{"formula": "Li₂CoAgH₆", "sg": "P3̄m1", "xc": "r2SCAN shifted to the HSE06 gap", "calculated absorption onset relative to the band gap [eV]": 0.87, "absorption threshold for vertical transitions at α = 10 μm⁻¹ [eV]": 4.35, "linear absorption coefficient (direct transitions, 589 nm) [per μm]": 0.00, "η_max of an ideal 0.5 μm thick solar cell (direct transitions only) [%]": 1.6}